Task: estimate the HSE06@PBE result for a neutral O vacancy (V_O) (site 8 of 10) in ordered Ta₁.₅Nb₀.₅O₅ (space group Pm) (28-atom host supercell).
Answer: calculated largest spacing between adjacent energy levels near the Fermi level 3.296 eV and calculated energy gap between occupied and unoccupied states 1.521 eV